formula, case, theory, remark, result
hydrolysis of the Si–O bond in the SiO2 cluster model Si(OH)2F-OSi(OH)3 by H2O in aqueous solution, "+6 explicit H2O, pure H2O, associative", PBE0-D3(BJ)/SMD//B3LYP-D4, this method missed its lab check, "free energy of the pre-reaction complex with respect to the isolated reactants at 25 °C -13.7 kJ mol⁻¹; Gibbs energy of activation Δ‡G for TS1 measured from the isolated reactants (formation of the Si-O bond, 25 °C) 26.1 kJ mol⁻¹; Gibbs free energy of the first intermediate (adduct) relative to the separated reactants at 25 °C 20.9 kJ mol⁻¹; Gibbs energy ΔG of the 2nd intermediate (addition complex) relative to the infinitely separated reactants at 25 °C 32.5 kJ mol⁻¹; Gibbs energy ΔG of transition state 3 (hydrogen transfer step) with respect to infinitely separated reactants at 25 °C 37.3 kJ mol⁻¹; Gibbs energy of the third reaction intermediate (adduct) minus the summed Gibbs energies of the individual reactants at 25 °C 39.1 kJ mol⁻¹"
"Si(SiH3)3-H + H2O2 reaction (aqueous Si-H oxidation, cluster model of Si)", "etchant conc. 1 M, single-step oxidation, 6 added explicit H₂O", LC-ωPBE-D3(BJ)/SMD//B3LYP-D4, this method missed its lab check, "free energy of the pre-reaction complex with respect to the isolated reactants at 25 °C 31.8 kJ mol⁻¹; Gibbs energy at 25 °C of the activated complex (forming Si···O and H···O, breaking Si···H and O···O) minus that of the isolated reactants 167.2 kJ mol⁻¹; Gibbs energy ΔG of the post-reactive complex relative to the reactants at infinite separation (25 °C) -371.9 kJ mol⁻¹"
cleavage of the Si–N bond of the silicon nitride cluster model SiF3-NHSi(NH2)3 by H3PO4 in aqueous solution, "3 added explicit waters, c(etchant) = 1 mol/L, along the associative path", LC-ωPBE-D3(BJ)/SMD//B3LYP-D4, this method missed its lab check, "free energy of the pre-reaction complex with respect to the isolated reactants at 25 °C -7.2 kJ mol⁻¹; Gibbs energy of activation Δ‡G for TS1 measured from the isolated reactants (formation of the Si-O bond, 25 °C) 7.9 kJ mol⁻¹; Gibbs free energy of the first intermediate (adduct) relative to the separated reactants at 25 °C -44.9 kJ mol⁻¹; ΔG(TS2, 2 H transfers) vs. separated reactants at 25 °C -8.2 kJ mol⁻¹; Gibbs energy ΔG of the 2nd intermediate (addition complex) relative to the infinitely separated reactants at 25 °C -39.5 kJ mol⁻¹; TS3 free energy vs. free reactants (Si-N bond rupture, 25 °C) -18.9 kJ mol⁻¹"
the aqueous cleavage of the B-O bond of [BF3-OSiH3]⁻ (a cluster model of borosilicate glass) by OH⁻, "3 further explicit waters, etchant at 1 mol/L, direct path with no adduct", ωB97M-V/SMD//B3LYP-D4, this method missed its lab check; continuum solvation is poor at so high a charge, "free energy of the pre-reaction complex with respect to the isolated reactants at 25 °C 32.3 kJ mol⁻¹; relative free energy of the transition state with respect to the separated reactants, one B-O bond forms, another B-O bond breaks and H transfers, 25 °C 190.5 kJ mol⁻¹; Gibbs energy ΔG of the post-reactive complex relative to the reactants at infinite separation (25 °C) 4.3 kJ mol⁻¹"